DFT results

We ran r2SCAN on an O atom (bonded to 1 In, 1 Ga and 2 Zn; 3.40 Å from the defect) at interstitial H (charge -1; as a hydroxyl; nearest metals In at 2.5 Å, In at 2.5 Å, In at 2.7 Å, Zn at 2.8 Å and Zn at 2.8 Å) in amorphous InGaZnO4 (cooled at 3 K/ps) (remark: such values missed their lab check; a learned potential made the glass; it may ionize in a larger cell; metals trap two of the electrons, and in HSE06 such forms are almost never as stable as charge +1; includes a lasting rearrangement of the glass) and found that its quadrupole coupling C_Q of ¹⁷O is 3.63 MHz and its field-gradient asymmetry η is 0.51.